Simulation summary

Ni interstitial in hydrogenated amorphous silicon carbonitride (a-SiCN:H, 39 at.% H), mean over the most stable site of each cell
functional: r²SCAN+rVV10 on r²SCAN geometries
remark: not checked against measurements; the glass is a bond-switching model
(+1/0) CTL above the VBM: 1.03 eV

zinc-blende GaSb, Mn interstitial
functional: HSE06
remark: an unsure finite-size correction; a lower state may be missing; spin-orbit coupling matters here, and is left out; less sure for a partly filled d or f shell; this method missed its lab check
(+2/+1) CTL above the VBM: 0.60 eV
(+2/+1) CTL below the CBM: 0.28 eV

β-Si3N4, complex of C incorporated on the Si sublattice and C incorporated on the Si sublattice, spin state with total moment 0 μB for defect charge 0 and 1 μB for defect charge -1, metastable form of the defect at charge 0
functional: HISS
remark: one charge is never the lowest (negative U); the pair isn't bound at some charges; this method missed its lab check
(0/-1) CTL above the VBM: 3.34 eV
(0/-1) CTL below the CBM: 3.29 eV

Si2CN4 [Aea2], Fe on Si's site
functional: HSE06
remark: less sure for a partly filled d or f shell; the host's gap may be too narrow; this method missed its lab check
(0/-1) CTL above the VBM: 0.88 eV
(0/-1) CTL below the CBM: 4.90 eV
(-1/-2) CTL above the VBM: 3.84 eV
(-1/-2) CTL below the CBM: 1.95 eV